Computed values

## SiO2 on the polar faces of 4H-SiC, C atom (bonded to 4 Si at 1.79 to 1.86 Å; 2.8 Å from the defect's centre; 1.6 Å into the 4H-SiC from the interface at the Si face (0001) of 4H-SiC) at interstitial H (charge 0; spin moment 1 μB; 1.2 Å into the amorphous SiO2 from the interface at the Si face (0001) of 4H-SiC) in a stack
PBEsol ΔSCF on HSE06 geometries results
remark: atoms' shifts narrowly missed their lab check; one small model of the interface
initial-state part of the defect-induced C 1s BE shift (same atom, with vs. without the defect): 0.69 eV
final-state contribution to the C 1s core-level shift relative to the same atom without the defect: -0.09 eV

## decomposition of Si3H8* to SiH3SiH2SiH2* + H* over silicon-terminated tetragonal WSi2(112) with preadsorbed fluorine (14.5 atoms/nm²), slab cell with a surface area of 1.24 nm²
harmonic transition-state theory on rev-vdW-DF2 results
remark: this method missed its lab check on clean surfaces' barriers; the layer has a lower arrangement that the search missed; the surface itself rearranges; counts from the reactant's rearranged layer; the top may be too high, as its layer is in a higher form than the reactant's; may include a further rebuilding of the surface
log10 γ (reaction probability per gas-phase collision with the surface, no blocking by the layer, 300 °C): -15.7

## 2×1-reconstructed (100) face of silicon with each row consisting of identically oriented OH–Si–Si–H dimers, loss peak (mostly the O-H stretch of hydrogen-bonded OH bonded to Si) in the infrared difference spectrum (after less before, reacting groups only, field normal to the surface, 20 cm-1 line width) of the step O-H* + O-MoO2Cl* → (O)2MoO2* + HCl (earlier: MoO2Cl2 binds at O-H and loses Cl as HCl), 1.2 nm² per periodic cell
r2SCAN+rVV10 results
remark: the product may have lower forms
vibrational frequency in the harmonic approximation: 3566 1/cm

## Al2O3 (alumina) (R-3c), brittle cleavage parallel to the (10-14) crystallographic plane, corundum-type structure, a cut that shares one atomic plane's atoms between the two sides, with O outermost on both sides
r2SCAN+rVV10 on r2SCAN geometries results
remark: not checked against measurements
relaxed cleavage energy (sum over both faces, 1×1 cell): 5.25 J m⁻²

## Ge–N bond scission in GeF3-NHGe(OH)3 (oxidized Ge nitride surface cluster) by aqueous H2O2 with retention of the O–O bond, extra explicit waters: 3, etchant: 1 M, mechanism: associative
PBE0-D3(BJ)/SMD//B3LYP-D4 results
remark: this method missed its lab check; rough, as its top isn't a saddle
Gibbs free energy of activation ΔG‡ at 25 °C for the greatest climb from the reactants or any previously reached minimum (whether or not on the path): 51.9 kJ/mol
lg(k/s⁻¹) per bond from Eyring theory at 25 °C and c(etchant) = 1 mol/L: 3.7

## amorphous In-Ga-Zn oxide (In:Ga:Zn = 1:3:6), In atom (bonded to 5 O and 1 H; to 5 O without the defect; 2.23 Å from the defect) at interstitial H (charge -1; as H on metal; nearest metals Zn at 1.6 Å, In at 2.2 Å, Zn at 2.6 Å, Ga at 2.7 Å and Ga at 3.1 Å)
LAK on r2SCAN geometries results
remark: such values missed their lab check, which had only other elements; a learned potential made the glass; usually not the lowest form at this charge; includes a lasting rearrangement of the glass
¹¹⁵In quadrupolar coupling constant C_Q: 173 MHz

## hydroxylated h-La2O3(0001) with 10.0 OH nm⁻², C atom (in C6H18HfN3; bonded to 3 H and N; one of 6 alike) of the adsorbed product of the step O-H* + Hf(NMe2)4 → O-Hf(NMe2)3* + HNMe2, areal coverage of 0.83 per square nanometer
PBEsol ΔSCF on r2SCAN+rVV10 geometries results
remark: not checked against measurements; one of several forms of this termination; the surface is metastable, as it has a lower form; the product may have lower forms; a little less sure, as it converged slowly
core-level C 1s binding-energy shift relative to C bonded to 3 H and N in gaseous Hf(NMe2)4, a mean over 8 such atoms: -2.03 eV

## aqueous Ge(OH)F2-OSiH3 + HF reaction (Ge–O cleavage, SiGe oxide cluster model), extra explicit waters: 3, etchant: 1 M, mechanism: associative
PBE0-D3(BJ)/SMD//B3LYP-D4 results
remark: this method missed its lab check
fourth transition-state free energy with respect to infinitely separated reactants (germanium–oxygen bond cleavage, 25 °C): 17.6 kJ/mol
Gibbs free energy of the product complex relative to the separated reactants at 25 °C: -5.4 kJ/mol

## α-cristobalite SiO2(101) surface with a coverage of 4.9 Cl/nm², etch step (*O)3SiCl + HF(g) + NH3(g) → (*O)2SiClF + *OH + NH3(g) (HF breaking the Si-O back bond, with NH3 as the proton's relay), A_cell = 1.63 nm²
r2SCAN+rVV10 results
theoretical initial thin-slab band gap including surface states: 6.80 eV
theoretical gap between the highest occupied and lowest unoccupied levels of the thin slab, surface states included, after the step and loss of any gaseous product: 6.64 eV

## a-InGaZnO (In:Ga:Zn = 1:3:2), Ga atom (neighbours O at 1.86, 1.88 and 1.92 Å; H at 1.57 Å; nearest metal Zn at 2.85 Å; 1.57 Å from the defect) at an O vacancy holding two H (charge 0; as two H on metals; the missing O was bonded to 2 Ga and 2 Zn; nearest metals Zn at 1.9 Å, Ga at 2.0 Å, Ga at 2.1 Å, Zn at 2.4 Å and Zn at 3.4 Å)
DFT (r2SCAN) results
remark: not checked against measurements; a learned potential made the glass; with the core hole its sign may differ
initial-state Ga 1s core-level shift (CLS) from the mean Ga binding energy in the defect-free film: 0.39 eV
Ga 1s binding energy shift in the initial-state approximation, relative to the same atom without the defect: 0.16 eV

## (CH3)2NNH2 adsorbed on Ru(0001) precovered with 3.1 Me-amd per nm², 1.59 nm² cell, Me-amd: N,N'-dimethylacetamidinate
RPBE//rev-vdW-DF2 results
remark: the same calculation in rev-vdW-DF2 missed its lab check on clean surfaces; the clean surface's cell may differ in width
adsorption energy difference from the bare surface (positive if weaker): 2.15 eV

## gas-phase ligand-exchange intermediate (reactants GaH(C2H5)2 + BH3, products GaH2(C2H5) + BH2CH2CH3), singlet state, old and new bonds both present
r2SCAN-D4//ωB97X-D3(BJ) results
remark: not checked against measurements
ΔH(298 K) relative to separated reactants: -130.6 kJ/mol

## gaseous SeHBr, name: bromohydridoselenium
binary-encounter-Bethe (BEB) theory on G0W0 levels//ωB97X-D3(BJ) results
remark: not checked against measurements
electron energy at the ionization cross section maximum: 58 eV

## one Ar atom on free-standing monolayer 1H-WS2 with a vacancy of one W and three of its S neighbours (cut from the upper face), in its physisorption well on the upper side
HSE06-D3(BJ) on r2SCAN+rVV10 geometries results
remark: the defect has reconstructed, with an atom moved to another site
theoretical Γ-point band gap (77-atom sheet supercell): 1.39 eV

## bixbyite yttrium oxide, defect pair of a F substitutional on O and a Ge substitutional on Y, charge -1, spin 1/2, on the Y site with 6 O at a mean 2.28 Å, about C1 symmetry, nucleus: O with 3 Y at 2.13 to 2.22 Å, 3.39 Å from the atom with the most spin
hybrid DFT (HSE06) results
oxygen-17 hyperfine interaction tensor eigenvalue closest to zero: -8.92 MHz
¹⁷O HFC principal value A_ii (second largest in magnitude): -8.99 MHz
¹⁷O principal hyperfine coupling constant (largest in magnitude): -14.5 MHz
core-polarization contribution to the ¹⁷O isotropic hyperfine coupling constant: 1.25 MHz

## short-circuited TiN(111)/wz-Al0.67Sc0.33N(0001)/TiN(111) heterostructure with each electrode terminated by its Ti plane, 8 cation planes thick, ordered alloy with zigzag chains of the rarer cation, rock-salt TiN strained to fit the film, abrupt single-domain model, polarized from bottom to top, with one added N atom in the layer of cation plane 2 from the bottom, one per 55 Å², neutral cell
LDA on r2SCAN+rVV10 geometries results
remark: not checked against measurements; the electrode is strained by up to 5.6%
uncorrected formation energy of the extra N referenced to N2 at 0 K: 0.98 eV

## bulk CdTe (F-43m) in which 3.12% of the tellurium sites are occupied by phosphorus (impurity density 4.5×10²⁰ cm⁻³), periodically arranged neutral impurities, cell dimensions from r2SCAN+rVV10 for the undoped crystal, no spin-orbit interaction
HSE06 on r2SCAN geometries results
remark: this method missed its lab check
theoretical Δ(E_C − E_V) of the pristine host with the same density p of jellium-compensated holes: 0.000 eV
shift of the absorption edge to higher energy in the dopant-free host with the same number of holes in jellium: 0.265 eV
m*_h,opt of the undoped host at matched carrier density with jellium compensation: 0.591 m_0
unscreened Drude plasma frequency of the pure host with equivalent jellium-compensated hole doping: 1.03 eV

## a-InGaZnO (In:Ga:Zn = 3:1:1), Ga atom (bonded to 5 O; 3.82 Å from the defect) at an O vacancy holding two H (charge 0; as two H on metals; the missing O was bonded to 1 In and 2 Ga; nearest metals Ga at 2.0 Å, Ga at 2.2 Å, In at 2.7 Å, In at 3.4 Å and In at 3.6 Å)
HSE06 on r2SCAN geometries results
remark: such values missed their lab check; a learned potential made the glass; the sign means little, as η is near 1
C_Q (e²qQ/h) of ⁷¹Ga: 18.1 MHz

## monoclinic gallium oxide, defect pair of an Al substitutional on Ga and a native O interstitial, charge +1, at a 6-fold site of Ga and a 3-fold site of O, C1 symmetry, atom: the defect's Al, with 6 O as neighbours
DFT (r2SCAN) results
single-atom spring constant k_max along the stiffest direction with all other atoms clamped: 24.6 eV/Å²
middle eigenvalue of the on-site force-constant matrix with all other atoms held fixed: 17.8 eV/Å²
smallest eigenvalue of the on-site force-constant matrix with all other atoms held fixed: 16.7 eV/Å²

## surface dissociation step Hf(NH2)Br2* + * → Hf(NH)Br2* + H* on Hf/N-terminated HfN(100)
optB88-vdW//rev-vdW-DF2 results
remark: the same calculation in rev-vdW-DF2 missed its lab check; the barrier may be too low, as DFT didn't follow the whole path
transition-state energy relative to the adsorbed reactant: 0.66 eV

## ordered Hf0.5Zr0.5O2 (Pc), defect pair of a Sc substitutional on Hf and a vacant O site, O site, 2 Hf + 2 Zr neighbours at a mean 2.19 Å, net moment 0 μB at charge -1 and 1 μB at charge -2
hybrid DFT (HSE06) results
remark: the pair isn't bound at some charges
(-/2-) CTL above the VBM: 5.33 eV
(-/2-) CTL below the CBM: 0.29 eV

## C substituting for Si, plus added H, near the SiO2/Si(001) interface in structural model 3, 3.6 Å on the silicon side of interface no. 1
hybrid DFT (HSE06) results
remark: one site in one model; one charge is only metastable; this method missed its lab check
energy of the +1/0 charge transition level above the valence-band maximum of silicon: -0.02 eV

## Ir(111)/w-Al0.86Sc0.14N(0001)/Ir(111) capacitor in short circuit, 8 cation layers, ordered zigzag chains of the minority cation, mismatch taken up by straining the fcc Ir, abrupt interfaces, no domain walls
PBEsol with a finer k-mesh on r2SCAN+rVV10 geometries results
remark: the same calculation in HSE06 missed its lab check
n-type SBH (polarization away from the interface): 1.89 eV
electron injection barrier at the electrode to which the polarization points: 2.18 eV
hole barrier height for polarization directed away from the interface: 1.52 eV
φ_Bp at the interface where P points from the film into the electrode: 1.23 eV

## ZnTe (zinc telluride) (F-43m), Ni substitutional on Zn, lowest-energy configuration for each charge state
DD-r2SCAN results
remark: not checked against measurements
(0/-) CTL above the VBM: 1.26 eV
pressure coefficient of the (0/-1) transition level relative to the valence band maximum: -32 meV/GPa
d[E_C − ε(0/-1)]/dP: 138 meV/GPa